Compound; Space group; Method; Result
YbGa2H2; P-3m1; r2SCAN; "nearest neighbours (Ga–H) 1.70 Å; nearest neighbours (Yb–H) 2.46 Å"
Fe2Cr(PO4)3; R-3c; r²SCAN+U; "nearest neighbours (P–O) 1.51 Å; nearest neighbours (Fe–O) 1.90 Å; nearest neighbours (Cr–O) 2.04 Å"
FrK4Br5; Immm; r²SCAN+rVV10; "nearest neighbours (K–Br) 3.23 Å; nearest neighbours (Fr–Br) 3.41 Å"
BiSe4Tl5; C2/m, no. 12; r²SCAN+rVV10; "nearest neighbours (Bi–Se) 2.92 Å; nearest neighbours (Tl–Se) 2.95 Å"
CuGa2MnPt4; P4/mmm, no. 123; r2SCAN; "nearest neighbours (Mn–Pt) 2.66 Å; nearest neighbours (Pt–Cu) 2.66 Å; nearest neighbours (Pt–Ga) 2.66 Å"
AgAu12Mg3; P4/mmm, no. 123; r2SCAN; "nearest neighbours (Mg–Au) 2.87 Å; nearest neighbours (Au–Au) 2.89 Å; nearest neighbours (Ag–Au) 2.91 Å"
YFeGe3; I4mm; r2SCAN; "nearest neighbours (Fe–Ge) 2.22 Å; nearest neighbours (Y–Ge) 3.05 Å"
Cu2F2O; Ibam, no. 72; r²SCAN+U; "nearest neighbours (Cu–O) 1.91 Å; nearest neighbours (Cu–F) 1.95 Å"
Ni2Pd2Pt5; C2/m, no. 12; r2SCAN; "nearest neighbours (Ni–Pt) 2.63 Å; nearest neighbours (Ni–Pd) 2.68 Å; nearest neighbours (Pt–Pt) 2.69 Å"
MoNi2Rh; Pmm2; r2SCAN; "nearest neighbours (Mo–Ni) 2.54 Å; nearest neighbours (Ni–Rh) 2.59 Å"
Ag4Se4Zr; I-42m, no. 121; r²SCAN+rVV10; "nearest neighbours (Zr–Se) 2.56 Å; nearest neighbours (Ag–Se) 2.66 Å"
VBeH; Cmcm; r2SCAN; "nearest neighbours (V–H) 1.83 Å; nearest neighbours (Be–Be) 2.02 Å"
Au2Ba3Bi4; C2/m, no. 12; r²SCAN+rVV10; "nearest neighbours (Au–Bi) 2.79 Å; nearest neighbours (Ba–Au) 3.46 Å"
LaMg8Sb6; R-3, no. 148; r²SCAN+rVV10; "nearest neighbours (Mg–Sb) 2.81 Å; nearest neighbours (La–Sb) 3.24 Å"
Ta2TeSe8; I422; r²SCAN+rVV10; "nearest neighbours (Se–Se) 2.44 Å; nearest neighbours (Ta–Se) 2.60 Å; nearest neighbours (Te–Te) 2.72 Å"
C21H16O2S; P1; r²SCAN+rVV10; "nearest neighbours (C–H) 1.08 Å; nearest neighbours (C–O) 1.21 Å; nearest neighbours (C–C) 1.38 Å; nearest neighbours (C–S) 1.77 Å"